DFT results

When one Kr atom in amorphous SiC:H dielectric whose H atomic fraction is 42% (represented by Si40C44H60) (lowest-energy site in one cell, centered 2.27 Å from the nearest atom of the pristine glass, shortest contact Kr–H 2.40 Å) is calculated with r2SCAN on r2SCAN+rVV10 geometries (remark: not checked against measurements; the glass is a bond-switching model), the solution energy (from the free gas, negative if bound) is 0.51 eV.